DFT results

When an O atom (neighbours Ga at 1.81 Å (which has 3 O), Ga at 1.83 Å (4 O), Zn at 2.24 Å (5 O); 3.34 Å from the defect) at an O vacancy holding one H (charge 0; as H on metal; the missing O was bonded to 1 In and 2 Zn; nearest metals Zn at 1.9 Å, In at 2.4 Å, Zn at 2.9 Å, Ga at 3.1 Å and Ga at 3.4 Å) in underdense amorphous InGaZnO$_4$ of density 5.24 g/cm³ is calculated with r²SCAN (remark: a learned potential made the glass; the structure isn't a minimum in HSE06; this form is never the stable one in HSE06), the s-orbital spin population in the atom's PAW sphere is 0.004 electrons and the atomic p spin population (PAW sphere) is 0.090 electrons.